DFT results

Formula & Symmetry & Case & Method & Remark & ²⁷Al Fermi contact coupling A$_{iso}$ [MHz] & b(²⁷Al) = (A$_{∥}$ − A$_{iso}$)/2 [MHz] \\
\hline
wurtzite AlN & P6$_{3}$mc, hexagonal & pair made of a Li atom occupying an Al lattice site and a Li atom occupying an Al lattice site, charge -1, spin 1/2, about C1 symmetry, nucleus: Al with 4 N at 1.85 to 1.95 Å, 1.95 Å from the atom with the most spin & r2SCAN on HSE06 geometries & the ground state is unsure; the isotropic part lacks core polarization & -10.6 & 1.78 \\
alpha-Al$_{2}$O$_{3}$ & - & Au atom occupying an Al lattice site, charge 0, spin 1, about C3 symmetry, nucleus: Al with 6 O at 1.84 to 1.97 Å, 2.85 Å from the atom with the most spin, mean of 3 alike & r2SCAN on HSE06 geometries & the isotropic part lacks core polarization & -4.24 & 0.49 \\